Computed values

the asymmetric 45.0° tilt grain boundary about [110], (-2 2 7)/(-5 5 3) in CsCl-type RuAl / r²SCAN + Landauer transport (remark: this method missed its lab check on pure metals' clean boundaries; a lower structure may exist) / resistance-area product 1.43 fΩ m² / mean electron reflection probability for incidence from the (-2 2 7) grain 65.2 % / mean electron reflection probability for incidence from the (-5 5 3) grain 66.7 % / Landauer G/A 0.4599 ×10¹⁵ S/m²
the bcc W(110) / 3.5 Cl atoms per nm² / bcc W(110) junction, listed from the bottom up, close-packed rows parallel / LAK + Landauer transport (remark: the same calculation in r2SCAN missed its lab check on sharp joins of pure metals; an idealized interface; a lower structure may exist) / resistance-area product 0.987 fΩ m² / average reflection probability R 40.7 % / Landauer G/A 0.4128 ×10¹⁵ S/m²
the Σ11 (441)/(-2-25)[1-10] asymmetric tilt grain boundary in fcc Ir / PBEsol + Landauer transport (remark: the same calculation in r2SCAN missed its lab check) / resistance-area product 0.579 fΩ m² / mean electron reflection probability for incidence from the (441) grain 53.7 % / mean electron reflection probability for incidence from the (-2-25) grain 54.3 % / Landauer G/A 0.9336 ×10¹⁵ S/m²
Σ39 (752)[-111] symmetric tilt grain boundary in fcc Rh / LAK + Landauer transport (remark: the same calculation in r2SCAN missed its lab check) / resistance-area product 0.437 fΩ m² / average reflection probability R 50.4 % / Landauer G/A 1.154 ×10¹⁵ S/m²